DFT results

r2SCAN+U predicts that tetragonal TiSnO4 (P-421m) has a theoretical density of 5.66 g/cc and an E_hull (compound itself excluded from the hull) of 37 meV atom⁻¹. Boltzmann equation in the hybrid HSE06 predicts that trigonal Gd2HgO4 (P-3m1) (temperature: 300) (remark: without scattering by spins) has a HSE06-BTE ⟨κ_l⟩ at room temperature of 5.63 W m⁻¹ K⁻¹, a lowest principal lattice thermal conductivity (LTC) at room temperature from an HSE06 phonon BTE calculation of 5.57 W m⁻¹ K⁻¹ and a κ_L anisotropy (max/min) at room temperature from the HSE06 phonon BTE of 1.03. r2SCAN gives the (3 1 0) surface of orthorhombic Ba3GeO4 (Pmn21) (remark: perhaps lowered by a distortion) a surface formation energy of 0.41 J/m². r2SCAN gives tetragonal DyZrSn (I4/mmm) an average volume per atom of 26.2 Å³/atom. phonons at Γ and the response to a field (r2SCAN+rVV10) gives tetragonal BaSe2S (P-421m) an AMSET input static dielectric constant ε_0 of 12.3 and an effective polar-mode energy E_po of 16 meV. r2SCAN predicts that OsP4 (P21/c) has a r2SCAN-BTE phonon thermal conductivity at room temperature, maximised over all directions of 27.57 W m⁻¹ K⁻¹. r2SCAN+rVV10 predicts that monoclinic In2GeTe6 (C2/c) has a shear modulus μ of 10 GPa and a Young modulus of 25 GPa. r2SCAN predicts that tetragonal Mg3Au2 (I4/mmm) has a net transport spin polarization along the majority-spin direction of 0.00 %, a smallest unscreened plasma frequency for any polarisation direction of 7.44 eV, a maximum directional plasma frequency ω_p,max of 7.82 eV, a ρ_0λ of 10.8 10⁻¹⁶ Ω m², a resistivity × electron MFP, best axis of 10.4 10⁻¹⁶ Ω m² and a ρ_0λ along the worst transport axis of 11.5 10⁻¹⁶ Ω m². HSE06 predicts that Na3Nb4O12 (P1) has a calculated smallest valence-to-conduction band separation at the same k-point of 1.87 eV. r2SCAN+rVV10 predicts that rhombohedral La4Ti3O12 (R-3) has a bulk modulus of 171 GPa. r2SCAN gives the (2-1-12) surface of trigonal Cr2Se3 (P-31c) a work function of 5.28 eV. r2SCAN+U gives tetragonal GaCrTeO6 (P42nm) a bulk modulus of 218 GPa. r2SCAN+rVV10 predicts that the (1 1 0) surface of monoclinic NaSbI4 (P2/c) has a surface formation energy of 0.18 J/m². r2SCAN+DMFT at 600 K with a fixed double counting, paramagnetic, from the conductivity under 0.5 eV gives cubic Fe2MnSi (Fm-3m) an effective plasma frequency ω_p from the DMFT optical spectral weight below 0.5 eV of 2.72 eV. r2SCAN gives cubic W2Fe21B6 (Fm-3m) a theoretical density of 8.81 g/cc, an E_hull (compound itself excluded from the hull) of 53 meV atom⁻¹, a cohesive energy (E_coh) of 5.32 eV per atom and a DOS at the Fermi level of 0.43 per eV per atom. the Boltzmann equation for a metal (r2SCAN, scaled by Ziman's formula, with PBEsol's spin-orbit correction) predicts that tetragonal AcGe2 (I41/amd) has a r2SCAN Ziman electron-phonon resistivity at 77 K, SOC-corrected where applicable of 14.16 uOhm cm. r2SCAN predicts that orthorhombic Pd3Ag (Cmmm) has a theoretical density of 11.48 g/cc, an E_hull (compound itself excluded from the hull) of 5 meV atom⁻¹, a cohesive energy (E_coh) of 3.83 eV per atom and a DOS at the Fermi level of 0.98 per eV per atom. r2SCAN predicts that trigonal CaCu2S2 (P-3m1) has a formation energy per atom of -1.11 eV per atom. HSE06 gives SrBi2Ta2O9 (I4/mmm) a calculated smallest valence-to-conduction band separation at the same k-point of 4.12 eV. Experimentally, SrBi2Ta2O9 (Cmc21) has a band gap of 3.94 eV (photoconductivity). r2SCAN+rVV10 predicts that the (2-1-11) surface of trigonal SrBi2O6 (P-31m) has a surface formation energy of 0.97 J/m². r2SCAN predicts that rhombohedral Sc2In2N (R-3m) has a theoretical density of 5.83 g/cc, an E_hull (compound itself excluded from the hull) of 105 meV atom⁻¹, a cohesive energy (E_coh) of 4.58 eV per atom and a DOS at the Fermi level of 0.57 per eV per atom. AMSET without the carriers' screening of phonons (r2SCAN's bands fitted to HSE06's, with spin-orbit coupling) predicts that cubic Mg3ZnSe4 (P-43m) has a hole mobility at 900 K (AMSET) of 3 cm2/V·s, an AMSET-calculated p-type power factor maximized over carrier concentration at 900 K of 9.3 μW/(cm K²), a Seebeck coefficient calculated with AMSET at 900 K and a hole concentration of 10¹⁹ cm⁻³ of 530 μV/K, a maximum p-type thermoelectric figure of merit at 900 K (assumed κ_L) of 0.57, a hole mobility μ_h at 900 K along the second-highest-mobility axis (AMSET) of 3 cm2/V·s and an intrinsic hole–polar-phonon scattering rate at 900 K of 380.3 per ps. Boltzmann equation in r2SCAN predicts that Sc2OSe2 (C2/m) has an off-diagonal share of κ_lat at room temperature with the r2SCAN meta-GGA of 3.17 %, a lattice thermal conductivity anisotropy ratio κ_max/κ_min at room temperature (BTE, r2SCAN) of 2.53, a 300 K lattice thermal conductivity (LTC) in the lowest-κ direction from r2SCAN Boltzmann transport calculations of 4.25 W m⁻¹ K⁻¹, a mean relative phonon linewidth at room temperature (r2SCAN) of 1.5 % and an average lattice thermal conductivity at room temperature from the Boltzmann transport equation with r2SCAN of 7.13 W m⁻¹ K⁻¹. r2SCANh predicts that triclinic BaRe2O8·H2O (P-1) (remark: without LO-TO splitting) has an ω_max(Γ) of 3700 cm⁻¹. r2SCAN0 gives monoclinic LuMoO4 (P2/c) a formation energy per atom of -2.91 eV per atom. r2SCAN predicts that orthorhombic LiSrAs (Pnma) has a calculated Kane energy E_P of the lowest direct interband transition of 0.00 eV. Eliashberg theory (on r2SCAN's linear response, with PBEsol's spin-orbit correction) predicts that cubic PaN (Fm-3m) has a γ (r2SCAN, with SOC correction if any) of 2.85 mJ/(mol K²), an anisotropic Migdal–Eliashberg critical temperature T_c (r²SCAN, SOC-corrected where applicable) of 0.0 K, an electron-phonon interaction constant λ of 0.11, a superconducting transition temperature from isotropic Eliashberg theory of 0.0 K, a product λ⟨ω²⟩ of EPC constant and mean square phonon frequency in r2SCAN, with any SOC correction of 106 meV² and an ω_log (r2SCAN, with any SOC correction) of 22.9 meV. r2SCAN predicts that Sr2ZrO4 (P42/ncm) has a net magnetization of 0.00 Bohr magnetons per atom. r2SCAN predicts that the (1 0 3) surface of orthorhombic YRh4Ge2 (Pnma) has a work function of 3.85 eV. r2SCAN gives cubic ZrTi3N4 (Pm-3m) a net transport spin polarization along the majority-spin direction of 0.00 %, a smallest unscreened plasma frequency for any polarisation direction of 7.47 eV, a maximum directional plasma frequency ω_p,max of 7.47 eV, a ρ_0λ of 6.5 10⁻¹⁶ Ω m², a resistivity × electron MFP, best axis of 6.5 10⁻¹⁶ Ω m² and a ρ_0λ along the worst transport axis of 6.5 10⁻¹⁶ Ω m². r2SCAN, of the electrons alone, at long wavelengths predicts that zircon-type HfSiO4 has a birefringence magnitude of 0.053 and an optical index n of 1.924. r2SCANh predicts that monoclinic Tb2MgTiO6 (P21/c) (remark: 4f levels left out) has a calculated smallest valence-to-conduction band separation at the same k-point of 4.86 eV and a calculated E_gap with SO coupling of 4.71 eV.